Computed values

Within r2SCAN+rVV10, a neutral missing Cr atom in WCrCo2 [P4/mmm] (32-atom cell) is found to have a density of electronic states g(E) within roughly 0.4 eV on either side of the Fermi level of 0.863 states/eV per atom.
Within HSE06, Ti6NO [R-3] is found to have a density of electronic states g(E) within roughly 0.4 eV on either side of the Fermi level of 0.374 states/eV per atom.
Within r2SCAN, a (010)-oriented surface of InGaPSb [Cm] (10.6 Å film) is found to have a VBM depth below vacuum of 5.06 eV.
Within HSE06, a (110)-oriented surface of TiCoAgAl [P4mm] (12.1 Å film) is found to have a calculated energy gap of 0.00 eV.